DFT results

Within HSE06 on r²SCAN geometries, an In atom (bonded to 6 O at 2.03 to 2.42 Å) in InGaZnO4 in a low-density amorphous state at 5.53 g/cm³ (defect-free, quenched sample 4) (remark: such values missed their lab check, which had only other elements; a learned potential made the glass) is found to have a quadrupole coupling C_Q of ¹¹⁵In of -202 MHz.